First-principles data

- tungsten (No. 223), Be solute: PBEsol on r2SCAN geometries (remark: the same calculation in r2SCAN missed its lab check) equilibrium interstitial diffusion activation energy Q, measured from its lowest-energy site 2.95 eV